Calculated properties

(001)-oriented Hg11Mg4NiS16 surface in Fmm2, #42 | r²SCAN+rVV10 | surface formation energy 0.52 J m⁻²
(102)-oriented alpha-B2MnO4 surface | r²SCAN+U | surface formation energy 0.98 J m⁻²
V20PtSi4C7 in Cmm2, (131) surface | DFT (r2SCAN) | surface formation energy 2.69 J m⁻²
AgGeSiP3 in Cm, (010) surface | DFT (r2SCAN) | surface formation energy 0.66 J m⁻²
(0001)-oriented Bi4S3Te3 surface in R3m, #160 | r²SCAN+rVV10 | surface formation energy 0.16 J m⁻²
(010)-oriented CsSe3Sn surface in P-1, #2 | r²SCAN+rVV10 | surface formation energy 0.17 J m⁻²
(001)-oriented BiSr2 surface in I4/mmm, #139 | DFT (r2SCAN) | surface formation energy 0.44 J m⁻²
(112)-oriented CdMgTe2 surface in P-4m2, #115 | DFT (r2SCAN) | surface formation energy 0.33 J m⁻²
(110)-oriented LaNbO6Te surface in P-1, #2 | DFT (r2SCAN) | surface formation energy 0.68 J m⁻²
PbZrO3 in Amm2, (122) surface | r²SCAN+rVV10 | surface formation energy 1.33 J m⁻²
(10-12)-oriented Mn3SiW2 surface in P63/mmc, #194 | DFT (r2SCAN) | surface formation energy 2.83 J m⁻²
(010)-oriented Mo4O11Y4 surface in Pbam, #55 | r²SCAN+rVV10 | surface formation energy 1.79 J m⁻²
(001)-oriented Te3ThTl2 surface in C2/m, #12 | DFT (r2SCAN) | surface formation energy 0.18 J m⁻²
(111)-oriented Ni2PZn surface in Pnma, #62, NM calculation | DFT (r2SCAN) | surface formation energy 1.33 J m⁻²
CsTeF5 in Pnma, (101) surface | r²SCAN+rVV10 | surface formation energy 0.20 J m⁻²
(112)-oriented double perovskite MgO6Sr2W surface in I4/m, #87 | DFT (r2SCAN) (remark: perhaps lowered by a distortion) | surface formation energy 1.22 J m⁻²
(001)-oriented AgCs8Cu16Se32V7 surface in P1, #1 | r²SCAN+rVV10 | surface formation energy 0.43 J m⁻²
(11-20)-oriented Ge5Se4Te surface in R3m, #160 | r²SCAN+rVV10 | surface formation energy 0.41 J m⁻²
(210)-oriented La2O4Zn surface in Pnma, #62 | r²SCAN+rVV10 | surface formation energy 0.81 J m⁻²
Hf15WO32 in Cm, (001) surface | DFT (r2SCAN) | surface formation energy 1.25 J m⁻²
(100)-oriented AgCu18P18Sr17 surface in C2, #5 | DFT (r2SCAN) | surface formation energy 0.81 J m⁻²
LiHg3 in P63/mmc, (30-31) surface | DFT (r2SCAN) | surface formation energy 0.38 J m⁻²
(001)-oriented C2GaNb4 surface in Cmcm, #63 | DFT (PBEsol) | surface formation energy 2.49 J m⁻²
(100)-oriented antiperovskite AlCe3N surface in Pm-3m, #221 | DFT (r2SCAN) | surface formation energy 0.96 J m⁻²
(123)-oriented AlCu8Si2 surface in Immm, #71 | DFT (r2SCAN) | surface formation energy 1.26 J m⁻²
Cu3RuO6 in R-3, (21-31) surface | DFT (r2SCAN) | surface formation energy 0.87 J m⁻²
(110)-oriented La3LuSe6 surface in Pnnm, #58 | DFT (r2SCAN) (remark: may be polar) | surface formation energy 0.76 J m⁻²
(110)-oriented C4Hf4Zr surface in P-1, #2 | DFT (r2SCAN) | surface formation energy 2.57 J m⁻²
(101)-oriented Co4SmSn6 surface in I-42m, #121 | r²SCAN+rVV10 | surface formation energy 1.21 J m⁻²
PdP4F12 in I-43m, (310) surface | r²SCAN+rVV10 | surface formation energy 0.12 J m⁻²
(101)-oriented In2MgTe4 surface in I-4, #82 | r²SCAN+rVV10 | surface formation energy 0.48 J m⁻²
(112)-oriented CuNi2Y2 surface in Immm, #71, NM calculation | DFT (PBEsol) | surface formation energy 1.41 J m⁻²